Simulation summary

formula; case; method; remark; result
a-Al₂O₃ (7.2 OH/nm²); "N atom (bonded to C and Ta; accepting an H bond from O) of intact adsorbed Ta(NtBu)(NEt2)3, coverage 0.45 per nm²"; r2SCAN ΔSCF on r2SCAN+rVV10 geometries; "not checked against measurements; one small patch, and a learned potential made the glass; the surface is metastable, as it has a lower form; at best metastable, as a reacted form is lower"; "core-level N 1s binding-energy shift (relative to N bonded to C and Ta in gaseous Ta(NtBu)(NEt2)3) -0.49 eV; initial-state part of the N 1s shift (relative to N bonded to C and Ta in gaseous Ta(NtBu)(NEt2)3) 0.16 eV; final-state (screening) part of the N 1s shift (relative to N bonded to C and Ta in gaseous Ta(NtBu)(NEt2)3) -0.65 eV"
Si₄O₅N₂ film on the Si(001) substrate; "N atom (bonded to 1 B at 1.51 Å and 2 Si at 1.74 to 1.77 Å; bonded to the added B; 2.8 Å into the amorphous Si4O5N2 from the interface) at a Si dangling bond (backed by two N and one O) with B in place of the Si (charge 0; 4.0 Å into the amorphous Si4O5N2 from the interface) in a stack"; HSE06 ΔSCF; "atoms' shifts narrowly missed their lab check; one small model of the interface"; EB − ⟨EB⟩ for N 1s (average taken inside the amorphous Si₄O₅N₂ without the defect) 0.11 eV
amorphous Si₃N₄ surface with 4.3 NH₂ and 4.3 NH groups per nm²; "N atom (in a molecule with no bond to the surface; bonded to H and 2 Si) of intact adsorbed SiMe3(NHSiMe3), coverage 0.86 per nm²"; PBEsol ΔSCF on r2SCAN+rVV10 geometries; "not checked against measurements; one small patch, and a learned potential made the glass; the surface is metastable, as it has a lower form"; ΔEB(N 1s) vs. gas-phase SiMe3(NHSiMe3) N bonded to H and 2 Si -1.69 eV
hydroxylated monoclinic ZrO2(-111), with 4.5 bridging OH per nm²; "N atom (in C16H41HfN4; bonded to 2 C and Hf; N-C 1.45 to 1.46 Å, N-Hf 2.06 Å; one of 2 alike) of reacted Hf(NEt2)4 (turned into C16H41HfN4 (with H from the slab, on O)), coverage 0.56 per nm²"; HSE06 ΔSCF on r2SCAN+rVV10 geometries; "not checked against measurements; other products may be lower"; ΔEB(N 1s) vs. N bonded to 2 C and Hf in gas-phase Hf[N(C2H5)2]4 -0.70 eV